Simulation summary

r2SCAN+rVV10 gives rhombohedral Sn₃Sb₄ (R3̄m, #166) an E_form of 0.00 eV per atom. a hydrogen-like model (on r2SCAN's band mass) gives Zn at the Cu position (Zn_Cu) in monoclinic Cu₂HgIn₂S₅ (Cm, #8) (remark: a hydrogen-like estimate) a donor ionisation energy (E_C − E_D) of 0.01 eV and a depth of the defect's deepest level from the nearer band edge of 0.01 eV. r2SCAN predicts that the (213̄0) surface of hexagonal Pd₂HfGa (P6₃/mmc, #194) has an E_vac − E_F of 4.22 eV. r2SCAN gives orthorhombic EuAu₂Hg (Cmcm, #63) (remark: the magnetic order is undecided) a maximum on-site magnetic moment of 6.75 Bohr magnetons, a saturation magnetic polarisation J_s of 0.00 T, an abs((N_↑ − N_↓)/(N_↑ + N_↓)) at E_F of 0.00 % and an E(lowest non-FM order) − E(FM) of -3 meV per magnetic atom. r2SCAN+rVV10 predicts that RbNa(OH)2 (I4/mcm) has an E_form of -1.45 eV per atom. HSE06, as a correction to r2SCAN+rVV10 gives the (102) surface of tetragonal Cu₂BeSnS₄ (I4̄, #82) a HSE06 depth of the valence band maximum below the vacuum level of 6.02 eV and an electron affinity χ calculated with HSE06 of 4.24 eV. r2SCAN predicts that a neutral S vacancy (V_S) in trigonal Zn₂AlAsS₂ (P3m1, #156) has a vacancy-induced Δμ_tot of 0.00 Bohr magnetons. r2SCAN gives tetragonal Ta₂Ni₃ (P4/nmm, #129) an E_form of -0.29 eV per atom. r2SCAN predicts that the (10-14) surface of AgTaO3 (R-3c) has an E_surf of 1.00 J m-2. r2SCAN gives the (011̄2) surface of trigonal CoNi₈ (P3̄m1, #164) an E_vac − E_F of 4.81 eV. HSE06 gives AgMg2GaSe4 (I-42m) a calculated VBM–CBM gap of 2.48 eV. r2SCAN+rVV10 predicts that tetragonal FeIr₄ (I4/m, #87) has a shear modulus of elasticity of 184 GPa and an elastic modulus of 466 GPa.